First-principles data

## Pb2ZrTiO6 (PZT 50/50) (R3m), Mo_Ti
DD-RSH-CAM results
remark: a further charge may be stable
most positive stable charge state: 2 e